Computed values

Within DFT (r2SCAN), tetragonal B6Cr9Fe in I4/m, tetragonal is found to have a states at the Fermi level of 0.58 per eV per atom.
Within DFT (r2SCAN), tetragonal Al4Ni5Zr in P4/mmm, tetragonal is found to have a mean Bader basin volume (Zr) of 14.3 Å³, a mean Bader basin volume (Ni) of 17.6 Å³ and a mean Bader basin volume (Al) of 5.9 Å³.